First-principles data

antipolar orthorhombic (Pbca) HfO2 with Y on 12.5% of the cation sites and F on 6.25% of the anion sites, stress-free, one quasi-random Hf28Y4O60F4 cell / r2SCAN+rVV10 / Q_Bader(Y), mean 2.26 e / Q_Bader(Hf), mean 2.73 e / Q_Bader(O), mean -1.37 e / Q_Bader(F), mean -0.82 e
t-Hf0.5Zr0.5O2:Y (P42/nmc) with 6.25% Y on the cation sublattice and 1.56% charge-compensating V_O on the O sublattice, coherent with the (001) plane of the polar phase at +2% biaxial strain, in its own most stable orientation, one SQS supercell (Hf15Zr15Y2O63) / r2SCAN+rVV10 (remark: the tetragonal cell is distorted, and is tetragonal only on average) / Q_Bader(Y), mean 2.25 e / Q_Bader(Hf), mean 2.71 e / Q_Bader(Zr), mean 2.68 e / Q_Bader(O), mean -1.35 e
vacancy-compensated Y-doped HfO2 (monoclinic, P21/c) with 6.25% Y on cation sites and 1.56% vacancies on O sites, coherent with the (111) plane of the polar phase at +2% biaxial strain, in its own most stable orientation, one SQS supercell (Hf30Y2O63) / r2SCAN+rVV10 / Q_Bader(Y), mean 2.23 e / Q_Bader(Hf), mean 2.72 e / Q_Bader(O), mean -1.36 e
vacancy-compensated Y-doped ZrO2 (monoclinic, P21/c) with 6.25% Y on cation sites and 1.56% vacancies on O sites, coherent with the (001) plane of the polar phase at -2% biaxial strain, in its own most stable orientation, one SQS supercell (Zr30Y2O63) / r2SCAN+rVV10 / Q_Bader(Y), mean 2.23 e / Q_Bader(Zr), mean 2.67 e / Q_Bader(O), mean -1.34 e